Computed values

compound; space group; system; method; remark; result; expt.
InB3AsSb3; P3m1; -; LDA; -; density of states within about 0.2 eV of the Fermi energy 0.264 states/eV per atom; -
In4Sn3Pb; C222; -; MACE-MPA-0 (machine-learned potential); -; formation energy from the elements 0.02 eV/atom; -
orthorhombic NbWB; #63; -; PBEsol+DMFT; -; "maximum long-time d-shell magnetic moment in the paramagnetic phase 0.070 μ_B; max. instantaneous d moment 1.682 μ_B; QP mass enhancement 1.034"; -
hexagonal MoN; #194; -; PBEsol; -; frequency of the lowest Γ-point optical mode (negative values denote imaginary frequencies) 116.0 cm⁻¹; -
tetragonal Ag₃GeS₄; #121; -; HSE06; -; frequency of the lowest Γ-point optical mode (negative values denote imaginary frequencies) 43.60 cm⁻¹; -
rhombohedral Zr₂AlC; #166; -; HSE06; doubtful: it includes the strain energy of another functional's geometry; formation energy from the elements -0.77 eV/atom; -
lithium niobate-type ZnGeO₃; -; -; r²SCAN+D3(BJ)-ATM; without LO-TO splitting; highest Γ-point phonon frequency 758 cm⁻¹; -
trigonal Sc₂O₂S; #164; -; MACE-MPA-0+D3(BJ) (machine-learned potential); -; formation energy from the elements -3.28 eV/atom; Sc2O2S (hexagonal, P63/mmc): formation enthalpy = -1828 kJ/mol (298 K)
In4NSbPAs; Cm; +0.75% uniaxial strain along [010]; PBEsol; -; frequency of the lowest Γ-point optical mode (negative values denote imaginary frequencies) 37.02 cm⁻¹; -
tetragonal AgAlSiS₄; #82; -; PBEsol; without LO-TO splitting; highest Γ-point phonon frequency 518 cm⁻¹; -
rhombohedral BaCdO₂; #166; -; PET-OMAD-S (machine-learned potential); -; frequency of the lowest Γ-point optical mode (negative values denote imaginary frequencies) 78.68 cm⁻¹; -
TiNbW2N4; Amm2; -; r²SCAN; -; electrical resistivity at 300 K 27.5 micro-ohm cm; -
tetragonal BSi₂P; #122; +1.2% uniaxial strain along [100]; PET-MAD-S 1.6+D3(BJ) (machine-learned potential); -; "strain energy E_s 1.140 meV per atom; σ (uniaxial, tension positive) 1.992 GPa"; -
tetragonal ZrGa₂Si; #123; on the lattice of ZrGa2Al; LDA; doubtful; ⟨v_F⟩ 6.150 10⁵ m/s; -
Cu3Au-type Ni₃Sn; -; +3% biaxial strain in the (001) plane; vdW-DF-cx; -; frequency of the lowest Γ-point optical mode (negative values denote imaginary frequencies) 123.7 cm⁻¹; -
triclinic MgGaAlS₂Te₂; #1; -; DSH; -; computed energy gap 3.17 eV; -